Simulation summary

We ran rev-vdW-DF2//r2SCAN+rVV10 on the reaction O-AlMe(OiPr)* + O3 → O-Al(OiPr)(CH2-OOOH)* (oxidant's insertion; following O-H* + AlMe2(OiPr) → O-AlMe(OiPr)* + CH4; the grafted Al is bonded to one O and one OH of the surface) on α-cristobalite SiO2(101) terminated by 4.9 non-geminal single silanol groups per nm² (lateral cell area of 1.63 nm²) (remark: not checked against measurements) and found that its ΔE_ads before reaction (negative if bound) is -0.36 eV, its energy change on going from the separated reactants to the product is -1.60 eV and its energy of reaction from isolated reactants to product, at the best site identified is -2.11 eV.
When an In–H defect pair (In_Hf–H_i) in monoclinic hafnium oxide [P2_1/c, No. 14] (defect charge of 0) is calculated with r²SCAN, the O Bader charge (one atom, 4.7 Å from the defect center) is -1.35 e, the O Bader charge (one atom, 4.8 Å from the defect center) is -1.35 e and the O Bader charge (one atom, 5.1 Å from the defect center) is -1.34 e.
When Pca2₁ HfO2 with 12.5% Al on cation sites, compensated by vacancies on 3.12% of O sites (relaxed lattice parameters and positions (zero stress), one Hf28Al4O62 SQS, no configurational averaging) is calculated with r2SCAN+rVV10 (remark: a more distorted form of the stress-free polar phase is lower), the mean Born charge of aluminum is 3.28 e, the mean Born charge of hafnium is 5.10 e and the mean Born charge of oxygen is -2.52 e.
When the gas-phase dissociation InMe(OMe)2 → In(OMe)2 + CH3 is calculated with ωB97M-V//ωB97X-D3(BJ) (remark: not checked against measurements), the dissociation energy at 0 K is 2.65 eV.
When an In atom (bonded to 6 O at 2.11 to 2.19 Å) in amorphous indium zinc oxide with an atomic In:Zn ratio of 1:2 (melt-quench model no. 1, without defects) is calculated with HSE06 on r2SCAN geometries (remark: such values missed their lab check, which had only other elements; a learned potential made the glass; the sign means little, as η is near 1), the quadrupole coupling constant C_Q of ¹¹⁵In is 50 MHz.
When wurtzite AlN in which Zn replaces 2.08% of the cations and O replaces 2.08% of the anions (zero pressure, single Al47ZnN47O SQS realization, uniform (no nucleation or domain walls) switching through the layered hexagonal structure) is calculated with HSE06 on r2SCAN+rVV10 geometries (remark: not checked against measurements), the activation barrier for ferroelectric switching is 223.4 meV per formula unit.
We ran optB88-vdW//r2SCAN+rVV10 on the reaction [C4H12NSi]* + Mo(C6H6)2 → [C4H12NSi]Mo(C6H6)* + C6H6 at a full inhibitor layer of bis(dimethylamino)dimethylsilane (bound by SiMe2(NMe2)2 + H* → SiC4H12N* + C2H7N; 1.8 per nm²), less one molecule per cell, on amorphous Al2O3 with 7.2 OH per nm² (1.11 nm² cell) (remark: not checked against measurements; a structure isn't fully relaxed; an unconfirmed saddle; one patch of a glass that a learned potential made; the slab has a lower form) and found that its ΔE‡ relative to the separated reactants is 1.70 eV.
When Ti on Si's site next to a vacancy of N in β-Si3N4 [P63/m] (charge -3, spin 1, on the N site with 3 Si at a mean 1.74 Å, about Cs symmetry, nucleus: Si with 3 N at 1.79 to 1.84 Å and 1 Ti at 2.48 Å, 2.48 Å from the atom with the most spin, mean of 2 alike) is calculated with DD-PBE0 on HSE06 geometries (remark: the ground state is unsure; the isotropic part lacks core polarization), the isotropic hyperfine interaction with the ²⁹Si nucleus is 63.6 MHz and the b(²⁹Si) (A∥ = a + 2b) is -2.41 MHz.